[PBEsol] a single Rh adatom on two layers of pseudomorphic Rh on Ru(0001) (remark: the same calculation in r2SCAN+rVV10 missed its lab check on metal adatoms; functionals disagree on its spin; the added element's arrangement is assumed): adsorption energy from the free atom (negative if bound) = -5.260 eV